SnPbO2 in Pmm2, 3 + 3 superlattice by DFT-LDA (remark: doubtful: the gap is so narrow that the bands may be crossed or inverted) -> calculated band gap 0.09 eV
CuAgAl2O4 in R-3m, 1 + 1 superlattice by mBJ (remark: doubtful) -> hole mass (harmonic mean over directions) 8.059 m_e
intermetallic FeCo4Pd3 in #139 by GGA-PBEsol (remark: doubtful) -> net magnetic moment 1.34 μB per atom
strontium magnesium zinc nitride Sr2MgZnN in #123 by GGA-PBEsol -> density of states within about 0.4 eV of the Fermi level 0.665 states/eV per atom, highest zone-centre vibration of the computed cell 552.7 cm⁻¹
intermetallic Y2NiRh in #51, (1+1) SL by DFT-LDA -> density of states within about 0.4 eV of the Fermi level 0.541 states/eV per atom
ordered Ag2PbSe1.5S1.5 in #8, (2+2) SL by AM05 (remark: doubtful: it includes the strain energy of another functional's geometry) -> formation energy -0.06 eV per atom
LaCmBr3Cl3 in #174, (1+1) SL by HSE -> largest spin moment on one atom 6.788 μB
intermetallic Cr3Cu in #223 by HSE -> density of states within about 0.4 eV of the Fermi level 0.693 states/eV per atom